Calculated properties

[our DFT code (r2SCAN)] BAs, doped with 10^19.6 cm⁻³ Be, grown at 900 °C with anion share 0.5 and 10^−1 bar of hydrogen, annealed at 700 °C: log10 of the holes per cm³ = 19.60, acceptor level = 0.0464 eV, log10 of the solubility per cm³ = 19.52, supersaturation = 0.0370 eV
[our DFT code (r2SCAN)] MoS2 doped to 10^19.3 cm⁻³ with niobium and grown at 700 °C with the anion chemical potential a fraction 0.3 of the way from the anion-poor to the anion-rich limit: log10 of the holes per cm³ = 18.78, log10 of the solubility per cm³ = 20.13, supersaturation = -0.406 eV
[VASP (PBEsol)] SnSe, doped with 10^19.48 cm⁻³ Na, grown at 200 °C with anion share 1: log10 of the holes per cm³ = 19.50, acceptor level = 0.00147 eV, log10 of the solubility per cm³ = 20.08, supersaturation = -0.153 eV
[our DFT code (r2SCAN)] WSe2, doped with 10^20.7 cm⁻³ Nb, grown at 1100 °C with anion share 0.5: log10 of the holes per cm³ = 20.70, acceptor level = 0.0823 eV, supersaturation = -0.265 eV
[HSE (33% exact exchange) defect energies in mass action] GaP with 32% GaAs, doped with 10^19.3 cm⁻³ Be, grown at 1000 °C with anion share 0.5 and 10^−1 bar of hydrogen, annealed at 550 °C: log10 of the holes per cm³ = 19.30, supersaturation = -0.195 eV
[VASP (PBEsol with hybrid band edges)] zinc-doped GaSb with a dopant concentration of 10^20.2 cm⁻³, annealed at 350 °C after growth at 700 °C, an anion share of 0.6 and a hydrogen partial pressure of 10^−3 bar: log10 of the holes per cm³ = 20.20, log10 of the compensating charge per cm³ = 17.43, supersaturation = -0.103 eV
[VASP (PBEsol with hybrid band edges)] SnSe doped to 10^19.6 cm⁻³ with silver and grown at 450 °C with the anion chemical potential a fraction 1 of the way from the anion-poor to the anion-rich limit: log10 of the holes per cm³ = 19.56, acceptor level = 0.00916 eV, supersaturation = 0.154 eV
[our DFT code (r2SCAN)] SnO doped to 10^16 cm⁻³ with sodium and grown at 500 °C with the anion chemical potential a fraction 0 of the way from the anion-poor to the anion-rich limit: log10 of the holes per cm³ = 19.35, acceptor level = 0.0606 eV, supersaturation = -0.662 eV
[HSE (33% exact exchange) defect energies in mass action] CdTe doped to 10^20.5 cm⁻³ with copper and grown at 900 °C with the anion chemical potential a fraction 1 of the way from the anion-poor to the anion-rich limit: log10 of the holes per cm³ = 19.74, log10 of the solubility per cm³ = 20.61, supersaturation = -0.0166 eV
[HSE06 defect energies with mass action] MoSe2, doped with 10^20.6 cm⁻³ Nb, grown at 1100 °C with anion share 0.8: log10 of the holes per cm³ = 20.60, log10 of the solubility per cm³ = 20.92, supersaturation = -0.211 eV
[our DFT code (r2SCAN)] silicon containing 10^20.31 boron atoms per cm³, grown in a 10^0 bar hydrogen atmosphere at 750 °C and then heat-treated at 500 °C: log10 of the holes per cm³ = 20.31, supersaturation = 0.433 eV
[HSE06 defect energies in mass action] GaSe doped to 10^17.8 cm⁻³ with cadmium and grown at 860 °C with the anion chemical potential a fraction 1 of the way from the anion-poor to the anion-rich limit: log10 of the holes per cm³ = 16.27, log10 of the compensating charge per cm³ = 15.32, log10 of the solubility per cm³ = 17.24, supersaturation = 0.226 eV
[our DFT code (r2SCAN)] aluminum-doped 4H-SiC with a doping concentration of 10^18.4 cm⁻³, grown at 1650 °C and anion share 1: log10 of the holes per cm³ = 17.75, supersaturation = -1.22 eV
[our DFT code (r2SCAN)] CuInS2, doped with 10^18.5 cm⁻³ Zn, grown at 750 °C with anion share 1 and copper share 1 and 10^−2 bar of hydrogen, annealed at 400 °C (remark: hydrogen from H2 or its compound with the anion, whichever gives it the lower chemical potential): log10 of the holes per cm³ = 20.91, acceptor level = 0.0495 eV, log10 of the compensating charge per cm³ = 16.99, supersaturation = -0.635 eV
[VASP (PBEsol with hybrid band edges)] silicon containing 10^18 gallium atoms per cm³, grown in a 10^−2.5 bar hydrogen atmosphere at 700 °C and then heat-treated at 400 °C: log10 of the holes per cm³ = 17.89, log10 of the solubility per cm³ = 18.90, supersaturation = -0.308 eV
[VASP (PBEsol with hybrid band edges)] SnS doped to 10^19.5 cm⁻³ with sodium and grown at 350 °C with the anion chemical potential a fraction 1 of the way from the anion-poor to the anion-rich limit: log10 of the holes per cm³ = 19.50, acceptor level = 0.00140 eV, log10 of the compensating charge per cm³ = 12.58, supersaturation = -0.107 eV